| Crystal | Symmetry | Case | Theory | Remark | Result |
|---|---|---|---|---|---|
| antiperovskite Sc3InN | Pm-3m | Pd substituting for In, 25% Pd | PBEsol | - | average DOS within approximately ±0.4 eV of the Fermi level 0.583 states/eV per atom |
| SrSbS2I | P21/m, no. 11 | (010) slab, film 13.1 angstroms in thickness | r2SCAN | - | IP 5.2 eV |
| LaC8 | P6/mmm, no. 191 | (10-11) slab, film 9.5 angstroms in thickness | r²SCAN+D3(BJ) | - | work function 1.8 eV |
| Zn3S2Te | P3m1, no. 156 | substitutional antimony impurity at the tellurium site (Sb_Te), 1/4 substitution | HSE06 | - | calculated largest spacing between adjacent energy levels near the Fermi level 0.530 eV; calculated HOMO-LUMO gap 0.000 eV |
| Y3Ru3Ga8 | C2/m, no. 12 | neutral gallium interstitial (Ga_i), 28-atom simulation cell, with respect to the elemental phases | r2SCAN | - | ΔE_f 1.6 eV |
| In5N2PAs2 | R3m, no. 160 | (11-20) slab, film 3.9 angstroms in thickness | PBEsol | - | CBM depth below vacuum 3.9 eV |
| Ga8P3As5 | R3m, no. 160 | - | r²SCAN+D4 | - | calculated largest spacing between adjacent energy levels near the Fermi level 1.322 eV; calculated HOMO-LUMO gap 1.322 eV |
| RbSrCl2Br | P4/mbm, no. 127 | - | PET-MAD-S 1.6 (machine-learned potential) | - | average volume per atom 36 Å³/atom |
| Co2AlSi2 | P-3m1 | Na substituting for Si, 16.7% Na | TM | - | average DOS within approximately ±0.4 eV of the Fermi level 0.577 states/eV per atom |
| Au3Ga2Al | Pmmn, no. 59 | (001) slab, film 5.2 angstroms in thickness | N12 | doubtful: it includes the strain energy of another functional's geometry | surface energy σ 0.8 J/m2 |
| RhCu4Al5 | P4/m | (110) surface, 4.6 Å film | HSE06 | - | calculated bandgap energy 0.0 eV |
| HfWRuC | P-6m2, no. 187 | - | r2SCAN | - | a 3.055 Å; cell parameter along the c axis 13.65 Å |
| Pb3SnS2Se2 | C2/m, no. 12 | - | r2SCAN | - | average volume per atom 27 Å³/atom |
| ScAlGe | Cmcm, no. 63 | - | LDA | doubtful: it includes the strain energy of another functional's geometry | formation enthalpy -0.7 eV per atom |
| Mn4ZnGaC2 | P-6m2 | (11-20) surface, 5.7 Å film | PBEsol | - | work function 4.2 eV |
| Ni18Al4GaSi | I4/mmm, no. 139 | - | r2SCAN | - | average DOS within approximately ±0.4 eV of the Fermi level 0.622 states/eV per atom; spin polarization around the Fermi energy -47.59 %; max. atomic spin moment m_s 0.332 μ_B; E_mix (ref. Ni9Al2Si and Ni9Al2Ga, both P4/mmm) -4.716 meV/atom |
| HgZn2Te3 | Cc, no. 9 | - | r2SCAN | - | average electron effective mass 0.07 mₑ |
| LiN3 | R-3m, no. 166 | (11-20) slab, film 9.7 angstroms in thickness | PBEsol+D3(BJ) | doubtful: it includes the strain energy of another functional's geometry | surface energy σ 0.3 J/m2 |
| Hf3TiC3N | Amm2, no. 38 | - | PBEsol | - | calculated bandgap energy 0.0 eV |
| Cs2TeI4 | I4/mmm, no. 139 | - | r²SCAN+D3(BJ)-ATM | - | average volume per atom 52 Å³/atom |
| CsNa2Bi | P-3m1, no. 164 | - | LDA | - | average DOS within approximately ±0.2 eV of the Fermi level 0.186 states/eV per atom |
| Ti4CO5 | P-1, no. 2 | substitutional hafnium impurity at the titanium site (Hf_Ti) (next to 1 C and 5 O), 1/12 substitution | HSE06 | - | average DOS within approximately ±0.4 eV of the Fermi level 0.248 states/eV per atom |
| honeycomb layered Na3SbCo2O6 | - | (010) slab, film 13.6 angstroms in thickness | r2SCAN | - | CBM depth below vacuum 2.6 eV |
| Ni8Au | I4/mmm, no. 139 | - | HSE06 | doubtful: the cell isn't fully relaxed | average DOS within approximately ±0.4 eV of the Fermi level 0.313 states/eV per atom; spin polarization around the Fermi energy -35.62 %; max. atomic spin moment m_s 0.948 μ_B |